Simulation summary

[HISS+SOC] SnIn2Rh2 (10-10) surface (space group P-3m1), film thickness 3.8 Å: E_vac − EF = 4.25 eV
[DFT (PBEsol)] Ir5Ti6 (010) surface (space group Cmmm), film thickness 19.0 Å: E_vac − EF = 4.42 eV
[DFT (PBEsol)] LaAsP (001) surface (space group P21/c), film thickness 10.1 Å (remark: doubtful): E_vac − EF = 3.32 eV
[HSE06 hybrid DFT] Al4GaY5 (110) surface (space group P4/mmm), film thickness 10.1 Å: E_vac − EF = 3.31 eV